1. TiV2Rh5 (Pbam): r²SCAN electronic density of states at the Fermi level N(EF) 0.89 per eV per atom
2. Ca4Pd2Au5 (P2/m): r²SCAN electronic density of states at the Fermi level N(EF) 0.29 per eV per atom
3. Ca3Ir2Al2 (Pbcm): r²SCAN electronic density of states at the Fermi level N(EF) 0.42 per eV per atom
4. ScCr2B6 (Immm): r²SCAN electronic density of states at the Fermi level N(EF) 0.36 per eV per atom